With DFT (PBEsol), we obtain for hexagonal Au6CSi2 (P-62m) (under an applied pressure of 8 GPa) an a-axis lattice constant of 7.529 Å, a cell parameter along the c axis of 2.767 Å, a ρ_calc of 15.28 g/cm^3, a mean distance to the closest neighbouring atom of 2.444 Å, a minimum first-shell distance around C of 2.226 Å and a largest C–ligand distance in the first coordination shell of 2.226 Å.